DFT results

At the PBEsol on r²SCAN geometries level, interstitially incorporated La in amorphous WO₃ (charge state +3, averaged over cells) (remark: not checked against measurements; a learned potential made the glass; may be too low, as a lower state was found; a lower path may be missing) shows a migration barrier over 10 Å from the lowest-energy site of 2.07 eV. At the r2SCAN level, interstitially incorporated Rh in amorphous Zr₂Al₂O₇ (charge state 0, averaged over cells) (remark: not checked against measurements; a learned potential made the glass) shows a migration barrier over 10 Å from the lowest-energy site of 1.79 eV. At the HSE06 on r²SCAN geometries level, interstitially incorporated Ga in amorphous WO₃ (charge state +3, averaged over cells) (remark: not checked against measurements; a learned potential made the glass; a saddle is unconfirmed; a lower path may be missing) shows a migration barrier over 10 Å from the lowest-energy site of 2.46 eV. At the r²SCAN+rVV10 on r²SCAN geometries level, an extra Ir atom in amorphous Ga2O3 (charge +2, mean over cells) (remark: not checked against measurements; a learned potential made the glass; charge or spin leaves the guest in some cells; a lower path may be missing; the glass settles at the lowest site, which raises the barrier) shows a migration barrier over 10 Å from the lowest-energy site of 4.09 eV. According to PBEsol on r²SCAN geometries, W_i in CDO (SiCOH), CH3/Si = 2/3 (charge state +1, averaged over cells) (remark: not checked against measurements; the glass is a bond-switching model; a saddle is unconfirmed; a lower path may be missing) has a migration barrier over 10 Å from the lowest-energy site of 3.11 eV. At the DD-PBE0 on r²SCAN geometries level, Ag_i in a-SiN:H ([H] = 20 at.%) (charge state 0, averaged over cells) (remark: not checked against measurements; the glass is a bond-switching model; charge or spin leaves the guest in some cells; the glass settles at the lowest site, which raises the barrier) shows a migration barrier over 10 Å from the lowest-energy site of 1.79 eV. According to r2SCAN, an extra Ag atom in organosilicate glass (SiCOH) with two methyl groups to three Si (charge +1, mean over cells) (remark: not checked against measurements; the glass is a bond-switching model) has a migration barrier over 10 Å from the lowest-energy site of 0.72 eV. At the PBEsol on r²SCAN geometries level, an extra Mo atom in amorphous MgSiO3 (charge +1, mean over cells) (remark: not checked against measurements; a learned potential made the glass; an electronic state is unsure) shows a migration barrier over 10 Å from the lowest-energy site of 2.35 eV. At the r²SCAN+rVV10 on r²SCAN geometries level, a-SiO₂ of ordinary density, built by bond switching, containing one interstitial Mo atom (charge state 0, averaged over cells) (remark: not checked against measurements; the glass is a bond-switching model) shows a migration barrier over 10 Å from the lowest-energy site of 2.12 eV. According to HSE06 on r²SCAN geometries, interstitially incorporated Zn in amorphous La₂O₃ (charge state +2, averaged over cells) (remark: not checked against measurements; a learned potential made the glass) has a migration barrier over 10 Å from the lowest-energy site of 2.17 eV. At the DD-PBE0 on r²SCAN geometries level, an extra Au atom in amorphous La2O3 (charge +1, mean over cells) (remark: not checked against measurements; a learned potential made the glass) shows a migration barrier over 10 Å from the lowest-energy site of 2.85 eV. At the r²SCAN+rVV10 on r²SCAN geometries level, an extra Ir atom in amorphous La2O3 (charge +1, mean over cells) (remark: not checked against measurements; a learned potential made the glass; the glass settles at the lowest site, which raises the barrier) shows a migration barrier over 10 Å from the lowest-energy site of 4.13 eV. According to r²SCAN+rVV10 on r²SCAN geometries, an extra Rh atom in amorphous Ga2O3 (charge +2, mean over cells) (remark: not checked against measurements; a learned potential made the glass; may be too low, as a lower state was found) has a migration barrier over 10 Å from the lowest-energy site of 3.32 eV. According to PBEsol on r²SCAN geometries, interstitially incorporated Ge in amorphous Si₄O₅N₂ (charge state 0, averaged over cells) (remark: not checked against measurements; a learned potential made the glass) has a migration barrier over 10 Å from the lowest-energy site of 3.04 eV.